Computed values

andalusite (Al2SiO5), vacant Si site; r2SCAN with HSE06 band edges (remark: further charges may be stable); (+1/+2) thermodynamic transition level above the valence band edge: 1.11 eV; (+1/+2) thermodynamic transition level below the conduction band edge: 5.71 eV; (0/+1) thermodynamic transition level above the valence band edge: 2.10 eV; (0/+1) thermodynamic transition level below the conduction band edge: 4.73 eV; (-1/0) thermodynamic transition level above the valence band edge: 2.99 eV; (-1/0) thermodynamic transition level below the conduction band edge: 3.84 eV
(40-1)-oriented NiV2S4 surface in #12, outermost layer S, subsurface V; DFT-r2SCAN; surface energy γ: 0.62 J/m²
Ca3SbBO3 in #194, Si atom occupying a B lattice site; r2SCAN with HSE06 band edges; zero-phonon line for hole capture in charge state -1: 1.52 eV; relaxation energy for hole capture in charge state -1: 0.67 eV; average phonon energy for hole capture in charge state -1: 59 meV; lower bound on the electron–phonon coupling strength (Huang–Rhys S) for hole capture at defect charge -1: 11.3; classical hole capture barrier from the configuration coordinate diagram (initial charge -1): 0.27 eV; emission peak energy for radiative hole capture in charge state -1: 0.85 eV
(100)-oriented CuMnTe4 surface in #10, outermost layer Te, subsurface Te and CuMn; r2SCAN+rVV10; work function φ: 5.13 eV
(110)-oriented Zr2Co6B surface in #225, outermost layer 2 Co, subsurface Zr2Co2B; DFT-r2SCAN; work function φ: 4.42 eV
La3Cu3Bi4 in #220, Mg atom occupying a La lattice site; r2SCAN+rVV10 with HSE06 band edges; (-1/0) thermodynamic transition level above the valence band edge: 0.01 eV; (-1/0) thermodynamic transition level below the conduction band edge: 0.52 eV
Ge2SeS in #11, N atom occupying a Se lattice site; r2SCAN+rVV10 with HSE06 band edges; no. of unpaired e⁻ (charge 0): 1; no. of unpaired e⁻ (charge -1): 0.00
NbN (niobium nitride) in #109, (103) face, outermost layer Nb, subsurface NbN and, on the other side, outermost layer N, subsurface NbN; DFT-r2SCAN; average surface energy: 2.95 J/m²; mean tensile surface stress τ (in-plane average): 4.4 N/m